Simulation summary

## Ag4Au3Ga2 (space group C2/m)
DFT (r2SCAN) results
ħω_p (intraband, unscreened): 6.76 eV
minimum unscreened ħω_p over polarizations: 6.29 eV
Q_LSP (−ε′/ε″) at 633 nm: 1.4
solar absorptance at zero transmittance: 21 %
luminous transmittance of a 10 nm thick film: 29 %
spectral extent of optical hyperbolicity: 0.00 eV

## Ba2La2Bi2P (space group I4/mmm)
r²SCAN+rVV10 results
orbital-resolved DOS at E_F for Ba 5d (eV⁻¹ per Ba atom): 0.88
orbital-resolved DOS at E_F for La 5d (eV⁻¹ per La atom): 1.01
orbital-resolved DOS at E_F for La 4f (eV⁻¹ per La atom): 0.13
orbital-resolved DOS at E_F for Bi 6s (eV⁻¹ per Bi atom): 0.007
orbital-resolved DOS at E_F for Bi 6p (eV⁻¹ per Bi atom): 0.058
orbital-resolved DOS at E_F for P 3p (eV⁻¹ per P atom): 0.069

## monoclinic Ti3V2O9 (space group C2/c, monoclinic)
r²SCAN+U results
m_e*: 4.40 m_0

## C12H8BrF3N2O3 (space group P-1)
r²SCAN+rVV10 shifted to the HSE06 gap results
calculated offset of the absorption onset above the band gap: 0.03 eV
photon energy at which the direct absorption coefficient reaches 10 μm⁻¹: 3.06 eV
direct-transition absorption coefficient α(589 nm): 0.00 per μm
theoretical maximum power conversion efficiency of a 0.5 μm thick solar cell from direct absorption: 3.3 %